Cu(111) (clean surface), HfCl4 adsorbed on a full inhibitor layer of 1-hexyne (bound by BuCCH → C6H9* + ½ H2; 6.1 per nm²), less one molecule per cell,, in-plane cell area 1.48 nm² by transition-state theory on rev-vdW-DF2//r2SCAN+rVV10 (remark: not checked against measurements; the adsorbed precursor has a lower state, perhaps behind a barrier; with estimated vibrations) -> Ea(molecular desorption, 250 °C) in the Arrhenius rate law 0.36 eV, log10 of the molecular desorption rate constant in s⁻¹ at 150 °C 12.2, log10 of the molecular desorption rate constant in s⁻¹ at 250 °C 13.0
amorphous Si3N4 with surface densities of 4.3 NH2 and 4.3 NH per nm², tricarbonyl(trimethylenemethane)ruthenium adsorbed on a full inhibitor layer of CF3COOH (bound by CF3COOH + NH2* → C2O2F3* + NH3; 3.4 per nm²), less one molecule per cell,, in-plane cell area 1.16 nm² by transition-state theory on optB88-vdW//r2SCAN+rVV10 (remark: not checked against measurements; one patch of a glass that a learned potential made; the slab has a lower form; with estimated vibrations) -> Ea(molecular desorption, 250 °C) in the Arrhenius rate law 0.81 eV, log10 of the molecular desorption rate constant in s⁻¹ at 150 °C 7.9, log10 of the molecular desorption rate constant in s⁻¹ at 250 °C 9.8, log10 of the molecular desorption rate constant in s⁻¹ at 350 °C 11.0
amorphous Al2O3 with 7.2×10¹⁴ OH/cm², tetrakis(tert-butoxo)hafnium adsorbed, in-plane cell area 2.22 nm² by transition-state theory on r2SCAN+rVV10 (remark: not checked against measurements; includes a surface proton's move; one patch of a glass that a learned potential made; the slab has a lower form) -> Ea(molecular desorption, 250 °C) in the Arrhenius rate law 2.13 eV, log10 of the pre-exponential for desorption of the adsorbed molecule without reaction, in s⁻¹, at 250 °C 24.9, log10 of the molecular desorption rate constant in s⁻¹ at 150 °C -0.4, log10 of the molecular desorption rate constant in s⁻¹ at 250 °C 4.4, log10 of the molecular desorption rate constant in s⁻¹ at 350 °C 7.7, log10 of the molecular desorption rate constant in s⁻¹ at 450 °C 10.1
W(110) (clean surface), HfCl4 adsorbed on a full inhibitor layer of (dimethylamino)dimethyl(octyl)silane (bound by SiMe2(nOct)(NMe2) → SiC11H26N* + CH3*; 1.3 per nm²), less one molecule per cell,, in-plane cell area 1.48 nm² by transition-state theory on rev-vdW-DF2//r2SCAN+rVV10 (remark: not checked against measurements; with estimated vibrations) -> Ea(molecular desorption, 250 °C) in the Arrhenius rate law 2.17 eV, log10 of the molecular desorption rate constant in s⁻¹ at 150 °C -7.6, log10 of the molecular desorption rate constant in s⁻¹ at 250 °C -2.6, log10 of the molecular desorption rate constant in s⁻¹ at 350 °C 0.7
Ru(0001) (clean surface), tricarbonyl(cycloheptatriene)molybdenum adsorbed, in-plane cell area 1.01 nm² by transition-state theory on r2SCAN+rVV10 (remark: the adsorbed molecule has a nearly broken bond) -> Ea(molecular desorption, 250 °C) in the Arrhenius rate law 5.30 eV, log10 of the pre-exponential for desorption of the adsorbed molecule without reaction, in s⁻¹, at 250 °C 20.3, log10 of the molecular desorption rate constant in s⁻¹ at 150 °C -42.9, log10 of the molecular desorption rate constant in s⁻¹ at 250 °C -30.8, log10 of the molecular desorption rate constant in s⁻¹ at 350 °C -22.6, log10 of the molecular desorption rate constant in s⁻¹ at 450 °C -16.7
amorphous SiO2 with 4.1 OH per nm², bis(ethylcyclopentadienyl)ruthenium adsorbed on a full inhibitor layer of 2,2,6,6-tetramethyl-3,5-heptanedione (enol) (bound by Hthd + OH* → C11H19O2* + H2O; 1.4 per nm²), less one molecule per cell,, 1.45 nm² cell by transition-state theory on rev-vdW-DF2//r2SCAN+rVV10 (remark: not checked against measurements; one patch of a glass that a learned potential made; the slab has a lower form; with estimated vibrations) -> Ea(molecular desorption, 250 °C) in the Arrhenius rate law 0.82 eV, log10 of the molecular desorption rate constant in s⁻¹ at 150 °C 8.5, log10 of the molecular desorption rate constant in s⁻¹ at 250 °C 10.4, log10 of the molecular desorption rate constant in s⁻¹ at 350 °C 11.6
OH-terminated wurtzite ZnO(0001) with a bridging hydroxyl density of 5.6 nm⁻², aniline adsorbed, in-plane cell area 1.08 nm² by transition-state theory on ωB97M-V//r2SCAN+rVV10 (remark: not checked against measurements; includes a rearrangement of the surface; the polar slab has an unscreened field) -> Ea(molecular desorption, 250 °C) in the Arrhenius rate law 1.56 eV, log10 of the molecular desorption rate constant in s⁻¹ at 150 °C -0.2, log10 of the molecular desorption rate constant in s⁻¹ at 250 °C 3.4, log10 of the molecular desorption rate constant in s⁻¹ at 350 °C 5.8, log10 of the molecular desorption rate constant in s⁻¹ at 450 °C 7.5
bare a-HfO2, MoOCl4 adsorbed, in-plane cell area 1.19 nm² by transition-state theory on r2SCAN+rVV10 (remark: one patch of a glass that a learned potential made; the adsorbed molecule has a nearly broken bond) -> Ea(molecular desorption, 250 °C) in the Arrhenius rate law 2.82 eV, log10 of the pre-exponential for desorption of the adsorbed molecule without reaction, in s⁻¹, at 250 °C 17.7, log10 of the molecular desorption rate constant in s⁻¹ at 150 °C -16.0, log10 of the molecular desorption rate constant in s⁻¹ at 250 °C -9.5, log10 of the molecular desorption rate constant in s⁻¹ at 350 °C -5.2, log10 of the molecular desorption rate constant in s⁻¹ at 450 °C -2.1
hydroxylated m-ZrO2(-111), bridging OH coverage 4.5 nm⁻², tricarbonyl(trimethylenemethane)ruthenium adsorbed, in-plane cell area 1.33 nm² by transition-state theory on HSE06-D3(BJ)//r2SCAN+rVV10 (remark: not checked against measurements) -> Ea(molecular desorption, 250 °C) in the Arrhenius rate law 0.77 eV, log10 of the molecular desorption rate constant in s⁻¹ at 150 °C 8.2, log10 of the molecular desorption rate constant in s⁻¹ at 250 °C 10.0, log10 of the molecular desorption rate constant in s⁻¹ at 350 °C 11.2, log10 of the molecular desorption rate constant in s⁻¹ at 450 °C 12.0
bare Mo(110), MoOCl4 adsorbed on a full inhibitor layer of butylphosphonic acid (bound by BuPO3H2 → PC4H10O3* + ½ H2; 5.9 per nm²), 1.54 nm² cell by transition-state theory on optB88-vdW//r2SCAN+rVV10 (remark: not checked against measurements; each molecule is taken to wait as the bound ion; the adsorbed precursor is ionized, so this holds only at about one per cell; with estimated vibrations) -> Ea(molecular desorption, 400 °C) in the Arrhenius rate law 1.69 eV, log10 of the molecular desorption rate constant in s⁻¹ at 250 °C 0.2, log10 of the molecular desorption rate constant in s⁻¹ at 400 °C 3.9, log10 of the molecular desorption rate constant in s⁻¹ at 550 °C 6.2
pristine (100) surface of TiN, trimethylgallium adsorbed, in-plane cell area 1.16 nm² by transition-state theory on r2SCAN+rVV10 (remark: not checked against measurements) -> Ea(molecular desorption, 250 °C) in the Arrhenius rate law 1.47 eV, log10 of the pre-exponential for desorption of the adsorbed molecule without reaction, in s⁻¹, at 250 °C 18.9, log10 of the molecular desorption rate constant in s⁻¹ at 150 °C 1.3, log10 of the molecular desorption rate constant in s⁻¹ at 250 °C 4.7, log10 of the molecular desorption rate constant in s⁻¹ at 350 °C 7.0, log10 of the molecular desorption rate constant in s⁻¹ at 450 °C 8.6
amorphous TiO2 with 4.1 OH per nm², TiCl4 adsorbed on a full inhibitor layer of aniline (bound by aniline + OH* → C6H6N* + H2O; 2.7 per nm²), less one molecule per cell,, 1.46 nm² cell by transition-state theory on r2SCAN+rVV10 (remark: not checked against measurements; one patch of a glass that a learned potential made; with estimated vibrations) -> Ea(molecular desorption, 250 °C) in the Arrhenius rate law 1.97 eV, log10 of the pre-exponential for desorption of the adsorbed molecule without reaction, in s⁻¹, at 250 °C 16.9, log10 of the molecular desorption rate constant in s⁻¹ at 150 °C -6.7, log10 of the molecular desorption rate constant in s⁻¹ at 250 °C -2.1, log10 of the molecular desorption rate constant in s⁻¹ at 350 °C 0.9